Calculated properties

harmonic transition-state theory on optB88-vdW//rev-vdW-DF2 predicts that the reaction RuF* → Ru* + F* on Ru(0001) precovered with 3.9 C per nm² (1.02 nm² cell) (remark: the same calculation in rev-vdW-DF2 missed its lab check on clean surfaces' barriers; the search may have missed a lower arrangement of the layer) has a log10 of the forward rate constant in s⁻¹ (200 °C) of 1.1, a log10 of the forward rate constant in s⁻¹ (300 °C) of 3.1, a log10 of the forward rate constant in s⁻¹ (400 °C) of 4.5 and a log10 of the backward rate constant in s⁻¹ (300 °C, per site at unit coverages) of 11.4.
DD-r2SCAN gives interstitial Ga in InGaZnO4 in P2/m (with its cations ordered, net spin 1 μB at charge +2 and 0 μB at charge +1, in a metastable form at charge +2) (remark: one charge is never the lowest (negative U); the same atoms are lower as another defect; from an extrapolated curve; such barriers missed their lab check, and real ones can be far lower) a classical capture barrier from the configuration-coordinate curves (electron capture at charge +2) of 0.01 eV.
optB88-vdW//rev-vdW-DF2 gives SiBr3Cl* on Si-terminated t-MoSi2(112) (remark: the same calculation in rev-vdW-DF2 missed its lab check on binding energies) a harmonic free energy of adsorption at 10 Pa (200 °C) of 0.67 eV, a harmonic free energy of adsorption at 10 Pa (300 °C) of 0.93 eV and a harmonic free energy of adsorption at 10 Pa (400 °C) of 1.18 eV.
PBEsol (partly with r2SCAN force constants) + T-matrix and Boltzmann transport predicts that Y(Al) in cubic aluminium phosphide (neutral, 1e20 defects/cm³) (remark: the same calculation in r2SCAN missed its lab check; from a small supercell, whose images affect the defect strongly) has a lattice thermal conductivity at 300 K (with only the defect's mass change) of 45.9 W/(m K) and a lattice thermal conductivity at 300 K (with only the defect's force-constant change) of 41.7 W/(m K).
PBE0-D3(BJ)/SMD//B3LYP-D4 predicts that the aqueous-phase reaction of Zn(OH)(OZn(OH)(H2O)2)(H2O)2 with HF to give ZnF(OH)(H2O)2 and Zn(OH)2(H2O)2 (undissociated molecules at 1 mol/L in pure water, no explicit solvent) (remark: checked against only a few measurements; the continuum hydrates HF too weakly) has a Gibbs energy of reaction at 25 °C of 7.8 kJ/mol.
transition-state theory on r2SCAN+rVV10 gives the reaction Si-N + NH3 → Si-NH2 + H-N of one molecule with one Si-N bond in amorphous Si2N2O network (at one 1.72 Å bond picked as typical, with the attacked Si bonded to 4 N, and the leaving N to 3 Si at angles of 118° and 128° to the bond) (remark: not checked against measurements; a learned potential made the glass; the attacked bond doesn't fully break; no tunnelling or back reaction) a log10 of the prefactor in s⁻¹ (including the zero-point term, 900 °C) of 13.7.
HSE06 on r2SCAN geometries predicts that a Ga atom (bonded to 4 O; 3.74 Å from the defect) at an O vacancy (charge +2; the missing O was bonded to 1 In, 1 Ga and 1 Zn; nearest metals Zn at 2.0 Å, Ga at 2.5 Å, In at 2.5 Å, Zn at 3.2 Å and Ga at 3.6 Å) in amorphous In-Ga-Zn oxide (In:Ga:Zn = 4:2:3) (remark: such values missed their lab check; a learned potential made the glass) has a quadrupole coupling C_Q of ⁷¹Ga of -11.5 MHz.
ωB97M-V/SMD//B3LYP-D4 predicts that the aqueous cleavage of the Si-Si bond of SiH-Si across the dimer of a nine-atom cage cut from Si(100) and capped with H (a cluster model of silicon) by F⁻ (3 further explicit waters, etchant at 1 mol/L, associative path) (remark: this method missed its lab check; no saddle was found, so a constrained structure stands in for it) has a Gibbs energy of the second transition state relative to the separated reactants (Si-Si breaks, 25 °C) of 61.0 kJ/mol and a Gibbs energy of the third transition state relative to the separated reactants (Si-O forms, 25 °C) of 70.9 kJ/mol.
rev-vdW-DF2//r2SCAN+rVV10 gives the removal of one surface atom as H2O(g) on initially bare α-quartz SiO2(0001), closed by siloxane bridges, after adsorbing 1.4 HF per nm² (1.44 nm² cell) (remark: not checked against measurements; a rebuilt layer, which a real surface needn't reach; an upper bound) a removal energy (at the easiest site found, with any ligands taken from the surface) of 4.98 eV.
ωB97M-V/SMD//B3LYP-D4 with no outer waters gives the aqueous species VCl2(H2O)4⁺ (octahedral, triplet) an intrinsic atomic orbital charge on V of 1.39 e, a mean intrinsic atomic orbital charge per Cl ligand of -0.60 e, a mean intrinsic atomic orbital charge per water ligand of 0.20 e, an intrinsic atomic orbital charge on the most positive H of 0.451 e and a spin population on V of 1.96.
scalar-relativistic Hartree-Fock gives the Kr + Sb system (two neutral atoms in free space) (lowest electronic state found, relative to the separate atoms) (remark: not checked against measurements) an interaction energy (0.3 Å apart) of 10837.7 eV, an interaction energy (0.35 Å apart) of 7408.6 eV, an interaction energy (0.4 Å apart) of 5189.2 eV, an interaction energy (0.45 Å apart) of 3667.4 eV, an interaction energy (0.5 Å apart) of 2679.0 eV and an interaction energy (0.6 Å apart) of 1543.2 eV.
RPBE//rev-vdW-DF2 gives the elementary step COH* + * → CO* + H* on C54-TiSi2(111) with Si termination an activation barrier from the adsorbed reactant of 0.73 eV.
RPBE//rev-vdW-DF2 predicts that the reaction Rh(acac)(CO)2* → Rh(CO)2* + acac* on Rh(111) precovered with 10.2 H per nm² (1.57 nm² cell, acac: acetylacetonate) (remark: the barrier may be too high, as the path starts above the reactants' lowest state) has an activation barrier from the adsorbed reactant of 1.53 eV, an energy of the transition state relative to the gas-phase reactant of 1.13 eV and an energy of the transition state less that on the clean surface, both relative to the gas of 0.90 eV.
r2SCAN ΔSCF on HSE06 geometries gives an In atom (bonded to 2 O at 2.07 to 2.10 Å and 2 As at 2.65 to 2.67 Å; 0.5 Å into the In0.5Ga0.5As from the interface) in a stack of Al2O3/cation-terminated In0.5Ga0.5As(001) (remark: atoms' shifts narrowly missed their lab check; one small model of the interface; the alloy is an ordered stand-in) a core-level In 3d binding-energy shift (relative to the mean line inside the In0.5Ga0.5As) of 0.37 eV.
DFT (r2SCAN) gives a vacancy of C next to interstitial H in C in Fd-3m (charge -1, C3v symmetry, local vibrational mode: the highest of 2, mainly a stretch of C-H) an isotope shift of the harmonic wavenumber (D in place of the defect's H) of -812.5 cm-1, a harmonic H/D wavenumber ratio (D in place of the defect's H) of 1.360 and an isotope shift of the harmonic wavenumber (¹³C in place of ¹²C at a C 1.07 Å from the defect's H) of -8.8 cm-1.
transition-state theory on r2SCAN+rVV10 predicts that a single Pt adatom on 2 ML pseudomorphic Ru/Pt(111) (remark: not checked against measurements; the added element's arrangement is assumed; the prefactor is assumed, and may be tenfold off) has a rate per path of hopping in the easiest direction (25 °C) of 38000 s⁻¹, a rate per path of hopping in the easiest direction (100 °C) of 2.1e+06 s⁻¹, a rate per path of hopping in the easiest direction (250 °C) of 2.3e+08 s⁻¹ and a rate per path of hopping in the easiest direction (400 °C) of 3.2e+09 s⁻¹.
RPBE predicts that diffusion of the Al vacancy along the (211) twin boundary in θ-CuAl2 (remark: not checked against measurements) has a migration barrier (along [01-1]) of 0.65 eV, a migration barrier (in the plane, perpendicular to [01-1]) of 0.65 eV, a migration barrier in the easiest direction minus the bulk's of 0.13 eV and a migration barrier in the easiest direction minus the bulk's, plus the segregation energy of -0.46 eV.
hybrid DFT (HSE06) gives V(O) in ferroelectric orthorhombic hafnium dioxide (charge +1, spin 1/2, on the O site with 3 Hf at a mean 2.10 Å, about C1 symmetry, nucleus: O with 4 Hf at 2.12 to 2.29 Å, 2.12 Å from the atom with the most spin) (remark: the electron may be partly the host's own) a net p spin on the atom (in its PAW sphere) of 0.009 electrons.
a collision-limit estimate on ωB97M-V//PBE0-D3(BJ) predicts that the gas-phase reaction MoCl3(OH)2 → MoCl3(OH) + OH (remark: not checked against measurements) has a log10 of an upper bound on the high-pressure rate constant in s⁻¹ (200 °C) of -11.0, a log10 of an upper bound on the high-pressure rate constant in s⁻¹ (300 °C) of -5.9 and a log10 of an upper bound on the high-pressure rate constant in s⁻¹ (400 °C) of -2.3.
DFT (PBEsol) predicts that adsorbed N* on the (111) facet of cubic copper (Cu) in Fm-3m (unreconstructed, with the A step (close-packed, with a square microfacet), on the vicinal (557) surface with terraces 12.4 Å wide, one N per 7.6 Å of step, with N at the step, bonded to 2 Cu of the step's edge and 2 Cu of the step's foot) has a height above the unrelaxed step edge of -0.67 Å, an offset from the unrelaxed step edge towards the lower terrace of 1.03 Å and a shortest N-Cu distance of 1.87 Å.
RPBE//r2SCAN+rVV10 gives the reaction O(surface) + 2 HF(g) → 2 F(surface) + H2O(g) on initially bare amorphous Al2O3, after replacing 0.9 O per nm² by 2 F each (1.11 nm² cell) (remark: not checked against measurements; a rebuilt layer, which a real surface needn't reach; one patch of a glass that a learned potential made; the slab may be too thin) a mean reaction energy (from zero up to this coverage) of -2.41 eV.
PBE0-D3(BJ)//ωB97X-D3(BJ) gives the gas-phase dissociative electron attachment e⁻ + SiF2(NHMe) → SiF2 + NHMe⁻ (remark: not checked against measurements) a thermochemical threshold energy at 0 K of 2.09 eV.
RPBE ΔSCF on r2SCAN+rVV10 geometries gives an F atom (bonded to 3 Mo of the surface) of reacted SF6 (split into F3S (on O) and 3 × F (on Mo)) on O(2×1)/Mo(110) with threefold-hollow adsorption at θ_O = 0.5 (coverage 0.89 per nm²) (remark: not checked against measurements; other products may be lower) a core-level F 1s binding-energy shift (relative to F bonded to S in gaseous SF6, after adding the adsorbate-free surface's work function) of -5.21 eV.
DFT (r2SCAN) predicts that Sn(Ti) in tetragonal TiAlN2 in I41/amd (an ordered alloy) has a Bader charge of Sn of 2.27 e, a magnetic moment of Sn of 0.01 μB, a relaxation volume of 6.5 Å³ and a shortest Sn-N distance of 2.10 Å.